Calculated properties

## alpha-Al2O3 (R-3c), N on O's site next to interstitial Cu, charge +3, spin 3/2, about C1 symmetry, nucleus: O with 4 Al at 1.90 to 2.12 Å and 1 Cu at 1.91 Å, 2.73 Å from the atom with the most spin
r2SCAN on HSE06 geometries results
remark: in a test radical the isotropic part was over 25% off the all-electron value
isotropic ¹⁷O HFCC: -16.4 MHz
anisotropic ¹⁷O hyperfine coupling constant b (A∥ = a + 2b): -10.8 MHz

## monoclinic zirconium dioxide, point defect Sr_Zr, charge -1, spin 1/2, about C1 symmetry, nucleus: O with 2 Zr at 2.04 to 2.11 Å, 1 O at 2.09 Å and 1 Sr at 2.38 Å, with the most spin
DD-PBE0 on HSE06 geometries results
remark: this charge is never the stable one
isotropic ¹⁷O HFCC: -50.2 MHz
anisotropic ¹⁷O hyperfine coupling constant b (A∥ = a + 2b): -88.8 MHz
¹⁷O nuclear quadrupole coupling e²Qq/h: -8.96 MHz
local spin population from Voronoi analysis: 0.549 electrons